First-principles data

Q: What does r2SCAN give for Si on Hf's site next to interstitial Li in monoclinic HfO2 [P21/c] (charge -1, atom: Li with 5 O at 1.95 to 2.23 Å, 1 Si at 2.21 Å and 4 Hf at 2.65 to 2.81 Å, part of the defect)?
A: The ground-state partial charge on lithium from Bader analysis is 0.82 e.

Q: What does r2SCAN give for grain boundary diffusion of La along the Σ5 (210)[001] symmetric tilt grain boundary in fcc Rh (remark: this method missed its lab check; may depend on the cell's width)?
A: The La interstitial/interstitialcy migration energy, [001] direction is 1.91 eV and the La interstitial/interstitialcy migration energy, [1-20] direction is 1.91 eV.

Q: What does r2SCAN give for interstitial hydrogen near the interface of an Al2O3 layer on In-terminated InP(001) (9.1 Å into the InP from interface 1, the upper cation-terminated (001) face of InP against Al2O3, bonded to 1 P at charge +1, bonded to 1 In at charge -1) (remark: one site in one model; a metastable level in HSE06; its depth differs with its charge; the same calculation in HSE06 missed its lab check)?
A: The E_t − E_v (0/-1), InP is 0.73 eV.

Q: What does PBEsol give for randomly placed Nb atoms on Ir sites in Ir [Fm-3m] (5.8 per 100 lattice sites)?
A: The typical Nb–Nb nearest-neighbor distance is 3.50 Å, the typical shortest Nb–Ir distance for each Nb atom is 2.68 Å and the typical Ir–Ir nearest-neighbor distance is 2.69 Å.

Task: estimate the LAK with a full core hole on r2SCAN geometries result for an O atom (neighbours Ga at 1.80 Å (which has 4 O), Ga at 1.85 Å (4 O), Zn at 2.00 Å (4 O); 3.36 Å from the defect) at an O vacancy (charge +2; the missing O was bonded to 2 Ga and 1 Zn; nearest metals Zn at 2.6 Å, Ga at 2.9 Å, Ga at 3.0 Å, Ga at 3.1 Å and Ga at 3.2 Å) in amorphous gallium zinc oxide with an atomic Ga:Zn ratio of 2:1 (1 eV broadening, energy scale calibrated to ZnO's measured peak) (remark: not checked against measurements; a learned potential made the glass).
Answer: σ_peak (O K-edge absorption, 1st of 2 peaks) 1.07 Mb and peak absorption cross section at the oxygen K edge (2nd peak out of 2) 0.71 Mb

Q: What does DD-r2SCAN give for an Y_Ge-H_i pair in alpha-quartz germanium dioxide [P3_121] (in its lowest form at each charge) (remark: not checked against measurements)?
A: The lowest eigenvalue of the elastic dipole tensor in charge state 0 (positive for lattice expansion) is 0.2 eV, the intermediate principal elastic dipole component, charge 0 (sign convention: positive = expansive) is 3.7 eV and the maximum eigenvalue of the elastic dipole tensor P_ij for q = 0 (positive = expansive) is 11.6 eV.

Task: estimate the r2SCAN on HSE06 geometries result for Ca on Al's site next to F on O's site in α-Al2O3 [R-3c] (charge +1, spin 1/2, about C1 symmetry, nucleus: Al with 6 O at 1.83 to 1.98 Å, 3.28 Å from the atom with the most spin) (remark: the isotropic part lacks core polarization).
Answer: isotropic hyperfine parameter a for ²⁷Al -11.2 MHz and ²⁷Al anisotropic hyperfine constant b (A∥ = a + 2b) 0.80 MHz

Task: estimate the r2SCAN+rVV10//rev-vdW-DF2 result for the sublimation 1/2 Mg2(thd)2(dmamp)2(s) → MgC17H33NO3(g) (molecular crystal, space group P-1, 1 formula unit per primitive cell) (remark: the same calculation in rev-vdW-DF2 missed its lab check on differences between like compounds).
Answer: subl. enthalpy (298 K) 214.1 kJ mol⁻¹